* triclinic Cr8Sc7SrTe8O48 (space group P-1): r2SCAN+U (remark: the magnetic order is undecided) largest atomic moment 2.38 μB, magnetisation 0.00 T, size of the spin polarisation at Fermi level 0.00 %, lead of parallel spins over the best other order -4 meV per magnetic atom